DFT results

trigonal V2SnS5Te [P3m1]
functional: DFT (LDA)
density of states within about 0.2 eV of the Fermi energy: 0.793 states/eV per atom
spin polarisation in the vicinity of the Fermi level: -12.39 %
maximum site-projected spin moment: 0.259 Bohr magnetons

tetragonal HfCo2Si2 [I4/mmm], uniaxial strain ∥ [110]: +3%, transverse dimensions constant
functional: DFT-r2SCAN
density of states within about 0.2 eV of the Fermi energy: 0.505 states/eV per atom
uniaxial stress σ (positive in tension): 10.10 GPa

tetragonal PdNi2Co [P4/mmm], lattice fixed to that of CoPt2Pd
functional: TASK
density of states within about 0.2 eV of the Fermi energy: 1.055 states/eV per atom
⟨vF⟩: 3.246 10⁵ m/s
spin polarisation in the vicinity of the Fermi level: -71.88 %
maximum site-projected spin moment: 2.163 Bohr magnetons

monoclinic TaZrHfSe6 [Cm]
functional: DFT-r2SCAN
density of states within about 0.2 eV of the Fermi energy: 0.321 states/eV per atom

orthorhombic AlCo2Ti2 [Immm]
functional: DFT (LDA)
density of states within about 0.2 eV of the Fermi energy: 0.670 states/eV per atom

NiAs-type SnIr, (11-20) biaxial strain, ε = -1.5%
functional: AM05
density of states within about 0.2 eV of the Fermi energy: 0.418 states/eV per atom
⟨vF⟩: 7.404 10⁵ m/s

trigonal Cu2ThSb2 [P-3m1], (0001) biaxial strain, ε = +0.75%
functional: OFR2
density of states within about 0.2 eV of the Fermi energy: 0.105 states/eV per atom
strain energy per atom: 1.303 meV/atom
mean in-plane stress σ∥ (positive = tensile): 1.438 GPa

trigonal TaZrHfS6 [P3m1]
functional: DFT (LDA)
density of states within about 0.2 eV of the Fermi energy: 0.305 states/eV per atom

tetragonal Ni5Pt2Fe2Mn [P4mm], -3.6% uniaxial deformation along [001]
functional: AM05
density of states within about 0.2 eV of the Fermi energy: 1.314 states/eV per atom
spin polarisation in the vicinity of the Fermi level: -36.80 %
maximum site-projected spin moment: 3.250 Bohr magnetons

Tl4IrS4 [C2/m]
functional: DFT-r2SCAN
density of states within about 0.2 eV of the Fermi energy: 0.467 states/eV per atom

Nb5CN4 [R-3m], at 3 GPa
functional: DFT-r2SCAN
remark: doubtful
density of states within about 0.2 eV of the Fermi energy: 0.439 states/eV per atom

rhombohedral GaCo2La2 [R-3m]
functional: r²SCAN+rVV10
density of states within about 0.2 eV of the Fermi energy: 1.228 states/eV per atom

PdNiSn2 [P4mm], +1.5% biaxial strain in the (001) plane
functional: DFT-r2SCAN
density of states within about 0.2 eV of the Fermi energy: 0.375 states/eV per atom
⟨vF⟩: 6.163 10⁵ m/s
strain energy per atom: 4.786 meV/atom
mean in-plane stress σ∥ (positive = tensile): 2.788 GPa

trigonal Re7V2 [P-3m1], (0001) biaxial strain, ε = -2.4%
functional: r²SCAN+SOC
density of states within about 0.2 eV of the Fermi energy: 0.702 states/eV per atom
strain energy per atom: 34.14 meV/atom
mean in-plane stress σ∥ (positive = tensile): -16.18 GPa

monoclinic Mo5Ti2 [C2/m]
functional: DFT-PBEsol
density of states within about 0.2 eV of the Fermi energy: 0.736 states/eV per atom

TiAgCu2 [Pmm2]
functional: DFT (LDA)
density of states within about 0.2 eV of the Fermi energy: 0.462 states/eV per atom

TiFeGa [I4mm], on the lattice of VFeGa
functional: r²SCAN+SOC
density of states within about 0.2 eV of the Fermi energy: 0.865 states/eV per atom

orthorhombic PtTiGeSi [Pmn2_1]
functional: DFT-HSE06
density of states within about 0.2 eV of the Fermi energy: 0.319 states/eV per atom

rhombohedral Fe6Co [R-3m]
functional: vdW-DF2
density of states within about 0.2 eV of the Fermi energy: 1.681 states/eV per atom

hexagonal GaPdSc [P6_3/mmc]
functional: SCAN+rVV10
density of states within about 0.2 eV of the Fermi energy: 0.409 states/eV per atom
structural energy difference relative to the Pnma form: 14.11 meV/atom

orthorhombic AuNb3Ta2 [Cmmm]
functional: vdW-DF-C09
density of states within about 0.2 eV of the Fermi energy: 0.950 states/eV per atom

tetragonal Cu5MgBaP2 [P4/mmm]
functional: DFT-PBEsol
remark: doubtful
density of states within about 0.2 eV of the Fermi energy: 0.253 states/eV per atom

tetragonal Mo4Ti3 [I4/mmm]
functional: vdW-DF2
density of states within about 0.2 eV of the Fermi energy: 1.188 states/eV per atom

trigonal Mo4Ti5 [P-3m1], (10-10) biaxial strain, ε = +2.4%
functional: MS-B86bl
density of states within about 0.2 eV of the Fermi energy: 1.197 states/eV per atom